Simulation summary

compound, space group, system, theory, remark, result
monoclinic Ag2HgSnSTe3, Cm, (010)-plane biaxial strain: +0.8%, GGA-PBEsol, -, cell volume per atom 31 Å3/atom
Sr4Ir4Ga2SiGe, I4mm, -, r2SCAN meta-GGA, -, cell volume per atom 23 Å3/atom
monoclinic AlB3P3As, Cm, -, DFT-LDA, -, m_h* (harmonic average over directions) 0.343 m₀
WC-type VC, -, -, r2SCAN meta-GGA, -, magnetic moment per atom 0.4 μB per atom
monoclinic PdNb2Se6, C2/m, (100)-plane biaxial strain: -0.75%, OFR2, -, density of electronic states g(E) within roughly 0.2 eV on either side of the Fermi level 0.533 states/eV per atom
CaCu2In, R-3m, -, HSE06 hybrid DFT, -, calculated bandgap 0.0 eV
cubic Co7Cu, Fm-3m, -, GGA-PBEsol, -, elastic modulus C44 156.4 GPa; largest local spin magnetic moment μ_spin 1.585 μB; Poisson's ratio from the Hill-averaged bulk and shear moduli 0.301; longitudinal wave velocity of the polycrystalline aggregate 6.317 km s⁻¹; polycrystalline transverse sound velocity 3.371 km s⁻¹; Debye characteristic temperature from elastic data 512.6 K
trigonal ordered Mg0.5Zn0.5Se, P3m1, +3% uniaxial strain parallel to [0001], r2SCAN meta-GGA, -, cell volume per atom 25 Å3/atom
trigonal Cr2PdTe6, P-31m, +0.5% uniaxial strain parallel to [11-20], HSE06 hybrid DFT, -, largest local spin magnetic moment μ_spin 3.161 μB
Co5AlCu, I4mm, +1.6% biaxial strain in the (001) plane, AM05, -, magnetic moment per atom 0.9 μB per atom
cubic RhNi7, Fm-3m, -, DFT-LDA, without LO-TO splitting, highest Γ-point phonon frequency 328 cm⁻¹
Fe2PtB2, P4/mbm, -, SevenNet-0 (machine-learned potential), doubtful: it relaxed to a cell whose proportions differ from the given one's by over 8%, cell volume per atom 10 Å3/atom